Computed values

We ran HSE06 on the Mn-Ir compound MnIr2 (space group Cmmm, orthorhombic) (+1.2% uniaxial strain along [010]) and found that its net magnetic moment μ is 1.10 Bohr magnetons per atom.
When the titanium tin telluride Ti6SnTe2 (space group P-62m, hexagonal) is calculated with PBEsol, the enthalpy of formation is -0.40 eV per atom.
When ordered ScGa0.5Al1.5 (space group Pmm2, orthorhombic) is calculated with PBEsol, the lowest Γ-point phonon frequency excluding acoustic modes (imaginary reported as negative) is 89.48 cm-1, the electron-phonon mass enhancement parameter λ is 0.253 and the electronic MFP λ_e (T = 300 K) is 10.65 nm.
We ran r²SCAN on KAcPb2Se4 (space group I4/mmm) and found that its volume is 31.2 Å³/atom.